First-principles data

LAK on r2SCAN geometries run on non-crystalline Ga-Zn oxide of metal composition Ga:Zn = 1:2, Ga atom (bonded to 4 O; 3.84 Å from the defect) at an O vacancy with one H 2.8 Å away (charge -1; as H on metal; the missing O was bonded to 3 Ga; the metals nearest to the vacant site are Ga at 1.5 Å, Ga at 1.6 Å, Ga at 2.5 Å, Zn at 3.3 Å and Zn at 3.7 Å) (remark: such values missed their lab check; a learned potential made the glass; metals trap two of the electrons, and in HSE06 such forms are almost never as stable as charge +1) finished: ⁷¹Ga QCC (C_Q) = 23.1 MHz
LAK on r2SCAN geometries run on a-InGaZnO (In:Ga:Zn = 2:3:1), Ga atom (bonded to 5 O; 3.94 Å from the defect) at an O vacancy (charge 0; the missing O was bonded to 1 In, 1 Ga and 1 Zn; nearest metals In at 1.8 Å, Ga at 2.0 Å, Zn at 2.2 Å, In at 3.3 Å and In at 3.5 Å) (remark: such values missed their lab check; a learned potential made the glass; includes a lasting rearrangement of the glass) finished: ⁷¹Ga QCC (C_Q) = -22.5 MHz
LAK on r2SCAN geometries run on a-InGaZnO (In:Ga:Zn = 1:2:1), Ga atom (bonded to 4 O; 2.55 Å from the defect) at an O vacancy (charge +2; the missing O was bonded to 2 Ga and 2 Zn; nearest metals Ga at 2.1 Å, Zn at 2.2 Å, Zn at 2.5 Å, Ga at 2.6 Å and Ga at 3.4 Å) (remark: such values missed their lab check; a learned potential made the glass) finished: ⁷¹Ga QCC (C_Q) = -15.8 MHz
LAK on r2SCAN geometries run on non-crystalline In-Ga oxide of metal composition In:Ga = 1:5, Ga atom (bonded to 5 O; to 6 O without the defect; 2.85 Å from the defect) at an O vacancy holding two H (charge +2; as one H on metal and a hydroxyl; the missing O was bonded to 1 In and 2 Ga; nearest metals Ga at 1.8 Å, Ga at 1.9 Å, In at 2.3 Å, Ga at 3.1 Å and Ga at 3.3 Å) (remark: such values missed their lab check; a learned potential made the glass) finished: ⁷¹Ga QCC (C_Q) = 30.9 MHz
HSE06 on r2SCAN geometries run on non-crystalline Ga-Zn oxide of metal composition Ga:Zn = 2:1, Ga atom (bonded to 4 O at 1.82 to 1.91 Å), defect-free, quenched sample 3 (remark: such values missed their lab check; a learned potential made the glass) finished: ⁷¹Ga QCC (C_Q) = 24.6 MHz
LAK on r2SCAN geometries run on non-crystalline Ga-Zn oxide of metal composition Ga:Zn = 1:1, Ga atom (bonded to 4 O; 3.71 Å from the defect) at interstitial H (charge +1; as a hydroxyl; nearest metals Ga at 2.4 Å, Zn at 2.7 Å, Ga at 2.8 Å, Zn at 2.8 Å and Ga at 3.4 Å) (remark: such values missed their lab check; a learned potential made the glass) finished: ⁷¹Ga QCC (C_Q) = -17.3 MHz
LAK on r2SCAN geometries run on non-crystalline In-Ga oxide of metal composition In:Ga = 1:2, Ga atom (with a share of the trapped electrons; neighbours O at 1.87, 1.97 and 1.99 Å; nearest metal Ga at 2.67 Å; 1.71 Å from the defect) at an O vacancy (charge 0; the missing O was bonded to 3 Ga; nearest metals Ga at 1.6 Å, Ga at 1.7 Å, Ga at 2.3 Å, Ga at 2.9 Å and Ga at 3.1 Å) (remark: such values missed their lab check; a learned potential made the glass) finished: ⁷¹Ga QCC (C_Q) = -28.1 MHz, η_Q = 0.47
LAK on r2SCAN geometries run on non-crystalline In-Ga oxide of metal composition In:Ga = 2:1, Ga atom (bonded to 5 O; to 6 O without the defect; 2.09 Å from the defect) at an O vacancy (charge 0; the missing O was bonded to 1 In and 2 Ga; nearest metals Ga at 1.5 Å, In at 2.1 Å, Ga at 2.1 Å, In at 3.0 Å and In at 3.5 Å) (remark: such values missed their lab check; a learned potential made the glass) finished: ⁷¹Ga QCC (C_Q) = -18.2 MHz